Within binary-encounter-Bethe (BEB) theory on G0W0 levels//ωB97X-D3(BJ), gaseous Co(CO)(NO) (name: carbonyl(nitrosyl)cobalt) (remark: not checked against measurements; spin-contaminated) is found to have a total cross section for ionization by electron impact at 50 eV of 9.15 Å², a total cross section for ionization by electron impact at 70 eV of 10.2 Å², a total cross section for ionization by electron impact at 100 eV of 10.6 Å², a total cross section for ionization by electron impact at 200 eV of 9.51 Å², a total cross section for ionization by electron impact at 500 eV of 6.29 Å² and a total cross section for ionization by electron impact at 1000 eV of 4.03 Å². gaseous HfI2 (name: hafnium diiodide) was studied in binary-encounter-Bethe (BEB) theory on G0W0 levels//ωB97X-D3(BJ) (remark: not checked against measurements; spin-contaminated), where its total cross section for ionization by electron impact at 50 eV equals 16.8 Å², its total cross section for ionization by electron impact at 70 eV equals 16.3 Å², its total cross section for ionization by electron impact at 100 eV equals 14.8 Å², its total cross section for ionization by electron impact at 200 eV equals 10.7 Å², its total cross section for ionization by electron impact at 500 eV equals 5.85 Å² and its total cross section for ionization by electron impact at 1000 eV equals 3.45 Å². Within binary-encounter-Bethe (BEB) theory on G0W0 levels//ωB97X-D3(BJ), gaseous MoCpH(CO) (name: carbonyl(cyclopentadienyl)hydridomolybdenum) (remark: not checked against measurements) is found to have a total cross section for ionization by electron impact at 50 eV of 21.9 Å², a total cross section for ionization by electron impact at 70 eV of 22.9 Å², a total cross section for ionization by electron impact at 100 eV of 22.1 Å², a total cross section for ionization by electron impact at 200 eV of 17.5 Å², a total cross section for ionization by electron impact at 500 eV of 10.2 Å² and a total cross section for ionization by electron impact at 1000 eV of 6.21 Å². Within binary-encounter-Bethe (BEB) theory on G0W0 levels//ωB97X-D3(BJ), gaseous MoMe2 (name: dimethylmolybdenum) (remark: not checked against measurements) is found to have a total cross section for ionization by electron impact at 50 eV of 13.7 Å², a total cross section for ionization by electron impact at 70 eV of 14.0 Å², a total cross section for ionization by electron impact at 100 eV of 13.3 Å², a total cross section for ionization by electron impact at 200 eV of 10.3 Å², a total cross section for ionization by electron impact at 500 eV of 5.94 Å² and a total cross section for ionization by electron impact at 1000 eV of 3.57 Å².